{"formula": "FeS6F2", "sg": "P-1", "case": "(011) surface, ending in S over S and F, from the bulk band edges", "xc": "HSE06", "ionisation energy [eV]": 5.7}
{"formula": "Sc3Co2Ge3", "sg": "Cmcm", "case": "(001) surface, ending in Sc over Co", "xc": "r²SCAN", "work function [eV]": 3.3}
{"formula": "ordered Hf0.5Zr0.5O2", "sg": "Pc, No. 7", "case": "vacancy–tantalum complex (V_Zr–Ta_Hf), ordered alloy structure", "xc": "PBE0", "remark": "some electrons of Ta_Hf–v_Zr(-7) may be the host's own; Ta_Hf–v_Zr(-7) may not be converged; Ta_Hf–v_Zr can rearrange into a lower defect", "(-4/-7) transition level above the valence band [eV]": 5.96}
{"formula": "AgAuS4", "sg": "P2/c, No. 13", "case": "(110) facet, outermost layer S, subsurface S", "xc": "r²SCAN", "E_surf [J m⁻²]": 0.2}
{"formula": "BiSb3Te6", "sg": "R3m, No. 160", "case": "tellurium-site vacancy, Wyckoff position 3a at (0, 0, 0.91), chemical potentials most favourable to the defect", "xc": "r2SCAN+rVV10 with HSE06 band edges", "remark": "further charges may be stable", "midgap formation energy [eV]": 1.40}
{"formula": "K2Na4Be2O5", "sg": "P42/mnm, No. 136", "case": "lithium on the beryllium site", "xc": "r2SCAN with HSE06 band edges", "remark": "further charges may be stable", "emission linewidth at 300 K for electron capture by the 0 charge state [eV]": 0.61}
{"formula": "Ba2Mg17", "sg": "R-3m, No. 166", "case": "(10-11) facet, outermost layer half a plane of Mg, subsurface BaMg2", "xc": "r²SCAN", "displacement of surface magnesium atoms away from the middle of the slab [angstrom]": -0.19}
{"formula": "AlV3O9", "sg": "C2/c", "case": "(001) surface, ending in half a plane of AlO over O, from the bulk band edges", "xc": "HSE06", "CBM depth below vacuum [eV]": 5.2}
{"formula": "ZnGaAlO4", "sg": "Imma, No. 74", "case": "silicon on the gallium site, at the allowed chemical potentials that minimize its formation energy", "xc": "r2SCAN with HSE06 band edges", "defect formation energy at the valence band maximum (q = +1) [eV]": -2.99, "defect formation energy at the valence band maximum (q = 0) [eV]": 2.06}
{"formula": "Cu2InGaTe2Se2", "sg": "C2, No. 5", "case": "fluorine on the selenium site, at the allowed chemical potentials that minimize its formation energy", "xc": "r2SCAN+rVV10 with HSE06 band edges", "defect formation energy at the valence band maximum (q = +1) [eV]": 1.13, "defect formation energy at the valence band maximum (q = 0) [eV]": 1.90, "defect formation energy at the valence band maximum (q = -1) [eV]": 2.29, "defect formation energy at the valence band maximum (q = -2) [eV]": 4.05}
{"formula": "TmAgSe2", "sg": "P212121", "case": "Sr on Ag's site", "xc": "r2SCAN with HSE06 band edges", "remark": "4f levels left out", "(+1/0) donor level above the valence band [eV]": 2.01, "(+1/0) donor level below the conduction band [eV]": 0.04}
{"formula": "TiV3O8", "sg": "Cm", "case": "(100) surface, ending in O over V and 2 O", "xc": "r²SCAN", "work function [eV]": 5.2}